DFT results

crystal, case, functional, remark, result
amorphous InGaZnO4 of low density (5.24 g/cm³), "Ga atom (bonded to 5 O; to 4 O without the defect; 3.01 Å from the defect) at interstitial H (charge -1; as a hydroxyl; nearest metals In at 2.6 Å, Zn at 2.6 Å, Ga at 3.0 Å, Ga at 3.0 Å and Ga at 3.1 Å)", HSE06 on r²SCAN geometries, "such values missed their lab check; a learned potential made the glass; metals trap two of the electrons, and in HSE06 such forms are almost never as stable as charge +1", quadrupole coupling C_Q of ⁷¹Ga -24.8 MHz
normal-density amorphous SiO2 generated by bond switching, "one CO molecule, lowest-energy site in one cell, centered 3.27 Å from the nearest atom of the pristine glass, shortest contact C–O 3.09 Å", r²SCAN on r²SCAN+rVV10 geometries, not checked against measurements; the glass is a bond-switching model, "solution energy (from the free gas, negative if bound) -0.11 eV"